Crystal, Case, Method, Remark, Energy change on moving the solute from a substitutional site in bulk Mo to the most stable segregation site [eV]
Si solute at the Σ17 (530)[001] symmetrical tilt GB in bcc Mo, area per solute atom of 0.87 nm², PBEsol, the same calculation in r2SCAN missed its lab check, -0.51